{"formula": "Ba2CuAuSb2", "sg": "P-6m2", "xc": "r²SCAN+rVV10", "Sb 5s orbital occupancy per atom": 1.7, "band center ε_5s − EF of occupied Sb states [eV]": -9.73, "Sb 5p orbital occupancy per atom": 4.5, "band center ε_5p − EF of occupied Sb states [eV]": -2.73}
{"formula": "La3Mg3PtAu2", "sg": "P-62m", "xc": "DFT-r2SCAN", "Au 5d orbital occupancy per atom": 9.5, "band center ε_5d − EF of occupied Au states [eV]": -5.14}
{"formula": "LaAsS3", "sg": "Pna21, no. 33", "xc": "DFT-r2SCAN", "S 3p orbital occupancy per atom": 4.6, "centroid of the occupied S 3p PDOS (E_VBM = 0) [eV]": -2.83}
{"formula": "CsFeBP3O11", "sg": "Pnma", "xc": "r²SCAN+U", "Cs 5p orbital occupancy per atom": 6.0, "centroid of the occupied Cs 5p PDOS (E_VBM = 0) [eV]": -5.92, "Fe 3d orbital occupancy per atom": 5.6, "centroid of the occupied Fe 3d PDOS (E_VBM = 0) [eV]": -5.68, "B 2p orbital occupancy per atom": 1.1, "centroid of the occupied B 2p PDOS (E_VBM = 0) [eV]": -6.87}
{"formula": "Au5Pt", "sg": "C2/m, no. 12", "xc": "DFT-r2SCAN", "Pt 5d orbital occupancy per atom": 9.2, "band center ε_5d − EF of occupied Pt states [eV]": -2.44, "Au 5d orbital occupancy per atom": 9.7, "band center ε_5d − EF of occupied Au states [eV]": -4.24}
{"formula": "La2LuSbO7", "sg": "Imma", "xc": "DFT-r2SCAN", "Lu 4f orbital occupancy per atom": 14, "centroid of the occupied Lu 4f PDOS (E_VBM = 0) [eV]": -1.63, "Sb 5s orbital occupancy per atom": 0.7, "centroid of the occupied Sb 5s PDOS (E_VBM = 0) [eV]": -8.11, "Sb 5p orbital occupancy per atom": 1.1, "centroid of the occupied Sb 5p PDOS (E_VBM = 0) [eV]": -4.77}
{"formula": "NbCr2Pt8", "sg": "Immm", "xc": "DFT-r2SCAN", "Nb 4d orbital occupancy per atom": 4.1, "band center ε_4d − EF of occupied Nb states [eV]": -3.56, "Cr 3d orbital occupancy per atom": 4.8, "band center ε_3d − EF of occupied Cr states [eV]": -1.89, "Pt 5d orbital occupancy per atom": 8.9, "band center ε_5d − EF of occupied Pt states [eV]": -3.51}
{"formula": "Ti3LiNaO7", "sg": "Fmmm, no. 69", "xc": "DFT-r2SCAN", "Ti 3d orbital occupancy per atom": 2.0, "centroid of the occupied Ti 3d PDOS (E_VBM = 0) [eV]": -3.00, "O 2p orbital occupancy per atom": 4.9, "centroid of the occupied O 2p PDOS (E_VBM = 0) [eV]": -2.08}
{"formula": "VOF2", "sg": "P1", "xc": "r²SCAN+U", "V 3d orbital occupancy per atom": 2.9, "centroid of the occupied V 3d PDOS (E_VBM = 0) [eV]": -3.57, "O 2p orbital occupancy per atom": 4.6, "centroid of the occupied O 2p PDOS (E_VBM = 0) [eV]": -3.56, "F 2p orbital occupancy per atom": 5.6, "centroid of the occupied F 2p PDOS (E_VBM = 0) [eV]": -4.78}
{"formula": "Pd2GdGe2", "sg": "I4/mmm, no. 139", "xc": "DFT-r2SCAN", "Ge 4s orbital occupancy per atom": 1.3, "band center ε_4s − EF of occupied Ge states [eV]": -9.28, "Ge 4p orbital occupancy per atom": 2.9, "band center ε_4p − EF of occupied Ge states [eV]": -3.46}
{"formula": "PaAgRbSe3", "sg": "Cmcm, no. 63", "xc": "r²SCAN+rVV10", "Rb 4p orbital occupancy per atom": 6.0, "centroid of the occupied Rb 4p PDOS (E_VBM = 0) [eV]": -11.74, "Ag 4d orbital occupancy per atom": 9.7, "centroid of the occupied Ag 4d PDOS (E_VBM = 0) [eV]": -4.88, "Pa 6d orbital occupancy per atom": 2.5, "Pa 5f orbital occupancy per atom": 1.9}
{"formula": "In2AgMg4", "sg": "Cmmm, no. 65", "xc": "DFT-r2SCAN", "Ag 4d orbital occupancy per atom": 9.8, "band center ε_4d − EF of occupied Ag states [eV]": -5.47, "In 5s orbital occupancy per atom": 1.6, "band center ε_5s − EF of occupied In states [eV]": -5.52, "In 5p orbital occupancy per atom": 3.1, "band center ε_5p − EF of occupied In states [eV]": -2.60}